According to r²SCAN+SOC, Mg2PdZn5 [I4/mmm] has an electronic density of states near the Fermi level (within about 0.4 eV) of 0.299 states/eV per atom.
At the r²SCAN+rVV10 level, Ba3PtPd4Au4 [P2] shows an electronic density of states near the Fermi level (within about 0.4 eV) of 0.290 states/eV per atom.
At the r2SCAN level, the neutral palladium vacancy (V_Pd) in Ga3Pd2RhSc3 [P-62m] (27-atom supercell) shows an electronic density of states near the Fermi level (within about 0.4 eV) of 0.583 states/eV per atom.
At the mBEEF level, keithconnite (Pd20Te7) shows an electronic density of states near the Fermi level (within about 0.4 eV) of 0.435 states/eV per atom.
At the r2SCAN level, the neutral niobium vacancy (V_Nb) in CNNbZr [P3m1] (36-atom supercell) shows an electronic density of states near the Fermi level (within about 0.4 eV) of 0.233 states/eV per atom.
At the r²SCAN+SOC level, calcium-site tantalum (Ta_Ca) in CaMgSn6 [P4/mmm] (substitution level 1/4) shows an electronic density of states near the Fermi level (within about 0.4 eV) of 0.431 states/eV per atom.
According to HISS, Zn substituting for Ga in ZrAuGaSn [Pmmm] (1 in 8) has an electronic density of states near the Fermi level (within about 0.4 eV) of 0.328 states/eV per atom.
According to LDA, platinum-site palladium (Pd_Pt) (next to 6 Te) in mitrofanovite Pt3Te4 [R-3m] (x_Pd = 8.33%) has an electronic density of states near the Fermi level (within about 0.4 eV) of 0.353 states/eV per atom.
At the HSE06 level, silicon-site cadmium (Cd_Si) in fluorite-type cobalt disilicide (x_Cd = 6.25%) shows an electronic density of states near the Fermi level (within about 0.4 eV) of 0.310 states/eV per atom.
According to r2SCAN, CsCl-type ZnZr has an electronic density of states near the Fermi level (within about 0.4 eV) of 0.434 states/eV per atom.
At the r2SCAN level, Au2AgIn2 [Pmmn] shows an electronic density of states near the Fermi level (within about 0.4 eV) of 0.329 states/eV per atom.
According to r²SCAN+D3(BJ)+SOC, a neutral Hf vacancy in HfZrNb2N4 [P-6m2] (32-atom cell) has an electronic density of states near the Fermi level (within about 0.4 eV) of 0.300 states/eV per atom.